DFT results

[r²SCAN] (101)-oriented Nb₅IrRh₄ surface (space group P4/mmm), 11.2 Å thin film: mean density of states in a window of roughly ±0.2 eV centred on EF = 0.790 states/eV per atom
[r²SCAN] LaAg2Zn (space group R-3m), (10-10) surface, 7.9 Å film (remark: doubtful: the cells may differ in a second way, such as a distortion that only some of them made, so their differences needn't come from the stated change): mean density of states in a window of roughly ±0.2 eV centred on EF = 0.728 states/eV per atom
[r²SCAN] TiVCSi (space group Pmm2), neutral Ti vacancy (4-fold site), 32-atom supercell: mean density of states in a window of roughly ±0.4 eV centred on EF = 0.593 states/eV per atom
[GGA-PBEsol] MnFe₂Ni₂ (space group R3̄m): formation energy from the elements = 0.11 eV atom⁻¹
[r²SCAN] rhombohedral Y₂Fe₁₇, neutral Y vacancy, 38-atom supercell: average nearest-neighbor outward relaxation at the defect site = 0.000 Å, maximum host-atom displacement = 0.083 Å
[r2SCAN+SOC] (111)-oriented CaTl₃ surface (space group Pm3̄m), 22.0 Å thin film: mean density of states in a window of roughly ±0.2 eV centred on EF = 0.479 states/eV per atom
[PBEsol+DMFT] (100)-oriented Zr₂PdGe₂ surface (space group P4/mbm), 6.6 Å thin film: largest local d moment surviving at long times in the paramagnet = 0.021 μB, max. d-shell μ_inst = 0.766 μB, ratio of the quasiparticle effective mass to the band mass = 1.005
[HSE06] (110)-oriented HfCu₂In surface (space group Fm3̄m), 8.9 Å thin film (remark: doubtful: it includes the strain energy of another functional's geometry): surface energy = 1.57 J/m²
[r²SCAN] (100)-oriented SrZn₃ surface (space group C2/m), 15.2 Å thin film: mean density of states in a window of roughly ±0.4 eV centred on EF = 0.495 states/eV per atom
[mBEEF] Sc4Ge2O (space group I4/mmm), Bi substituting for Ge, 1 in 10: mean density of states in a window of roughly ±0.4 eV centred on EF = 0.730 states/eV per atom
[HSE06] GaAl4PSb4 (space group Imm2), (100) surface, 4.3 Å film: calculated minimum direct band gap = 2.193 eV
[PET-OMat-S (machine-learned potential)] B20 NiSi (space group P213), Ti substituting for Ni, 1 in 16: substitution energy = -0.43 eV
[HSE06] Mg₄Sc₄Sn₄PN₁₁ (space group P1), distant dopant pair: unit-cell parameter a = 8.132 Å, b = 8.160 Å, c = 10.67 Å, closest separation of the P atom pair = 5.460 Å
[HSE06] K₂BaTa₃O₉ (space group P3̄m1), substitutional Nb impurity at the Ta site (site 2 of 2), 1 of 6 replaced (remark: doubtful: it includes the strain energy of another functional's geometry): substitution energy = 0.44 eV
[GGA-PBEsol] (112̄0)-oriented ZnNbF₆ surface (space group P312), 12.5 Å thin film: surface energy = 0.74 J/m²
[GGA-PBEsol] Ti5RuFe4 (space group P4/mmm): bulk modulus B = 215 GPa
[HSE03] Pd₇WAl₁₆ (space group P4/mmm), distant dopant pair: mean density of states in a window of roughly ±0.4 eV centred on EF = 0.360 states/eV per atom
[OFR2] Ag₃Sn (space group Pm3̄m), substitutional Au impurity at the Ag site, 1 of 24 replaced (remark: doubtful): mean density of states in a window of roughly ±0.4 eV centred on EF = 0.289 states/eV per atom
[GGA-PBEsol] Sc₅SbSe₄ (space group Immm): formation energy from the elements = -1.53 eV atom⁻¹
[HSE06] (112̄0)-oriented Hf₄GeC₂Bi surface (space group P6̄m2), 6.7 Å thin film: calculated band-gap energy = 0.00 eV
[r2SCAN-L] CdAl₄As₄Se (space group R3m) (remark: doubtful: it includes the strain energy of another functional's geometry): formation energy from the elements = -0.61 eV atom⁻¹
[SevenNet-0 (machine-learned potential)] Ba₂CaZn₁₁ (space group Immm): maximum zone-centre phonon frequency ω_max of the modelled cell = 153.3 cm⁻¹
[GGA-PBEsol] Sc₄Ir₂Si, film with its surfaces parallel to the (0001) planes, thickness t ≈ 15 Å (ordered-cell indices): unit-cell parameter a = 4.504 Å, mean nearest-neighbour (NN) spacing = 2.707 Å, out-of-plane distance between the outermost atoms = 12.85 Å
[PET-OMat-S (machine-learned potential)] IrCo₄Al₅ (space group Cmmm): average volume per atom = 12.1 Å³/atom